Al12SrSb6Se10 (I-43m) | DFT-HSE06 | calculated E_g: 2.16 eV
Pb5O6 (R3c) | DFT-r2SCAN | V/N: 17.8 Å³ per atom
La8Rh7 (P-3m1), elements: metals | DFT-r2SCAN (remark: another defect is cheaper) | minimum anti-site pair energy: 5.31 eV
Mg5RhPd5Bi (P4/nmm) | DFT-r2SCAN | ΔE_f: -0.57 eV atom⁻¹
Ru3Ge4As3 (Im-3m), point defect He_{i} | DFT-r2SCAN (remark: in a cell of 20 atoms) | binding energy for single-He insertion: -1.25 eV | effective volume of one added helium atom: 2.5 Å^3
Fe2La3Sb6 (P2_1/m) | DFT-r2SCAN | V/N: 27.5 Å³ per atom
AlNi5Co4 (Cmmm) | DFT-r2SCAN | shear modulus: 105 GPa | modulus of elasticity in tension: 269 GPa
barium aluminum niobate (Ba2AlNbO6) (Fm-3m), (110) slab | DFT-r2SCAN | surface energy per unit area: 1.13 J/m²
CsIr2As2 (I4/mmm) | DFT-r2SCAN | shear modulus: 41 GPa | modulus of elasticity in tension: 99 GPa
Os5Ta4Li(20-1) surface (C2/m) | DFT-r2SCAN | work function Φ: 3.95 eV
Hf7N7Te3 (P-3) | DFT-r2SCAN | net magnetization: 0.00 μ_B/atom
Na3Ru4O12 (P1) | DFT-r2SCAN | shear modulus: 27 GPa | modulus of elasticity in tension: 71 GPa